Simulation summary

compound; space group; case; method; result
Ag2CeBa2S5; #12; -; r2SCAN+rVV10; net spin moment 0.0 μ_B/atom
BaIn5; P6/mmm; -; DFT (r2SCAN); "shear modulus 14 GPa; Young's modulus E 37 GPa"
ordered Mg0.8Cd0.2S; #160; (11-20) slab; DFT (r2SCAN); ionisation energy 6.3 eV
Y3HoN4; #221; -; DFT (r2SCAN); incompressibility 172 GPa
Cs2SbBr5; #107; -; hybrid DFT (HSE06); computed smallest valence-to-conduction band separation at the same k-point 3.66 eV
luzonite-type In0.25Ga0.75P; -; -; hybrid DFT (HSE06); computed bandgap energy 2.1 eV
Sc4SiSe3; #139; -; DFT (r2SCAN); "mass density 4.52 g cm⁻³; formation energy ΔEcp relative to the most competing phases 3 meV atom⁻¹; cohesive energy per atom 5.17 eV atom⁻¹; density of states at the Fermi level 0.41 per eV per atom"
ordered Cd0.5Zn0.5Te0.75Se0.25; #5; -; Boltzmann equation in r2SCAN+rVV10; "off-diagonal share of the phonon thermal conductivity at 300 K (r2SCAN including dispersion interactions) 1.81 %; κph anisotropy ratio (max/min, 300 K, r2SCAN-BTE) 1.07; worst-direction phonon thermal conductivity kph at 300 K (Boltzmann transport, r2SCAN) 4.46 W m⁻¹ K⁻¹; average frequency-normalised phonon broadening at 300 K from r2SCAN including dispersion interactions 1.6 %; average κL at 300 K (BTE, r2SCAN) 4.62 W m⁻¹ K⁻¹"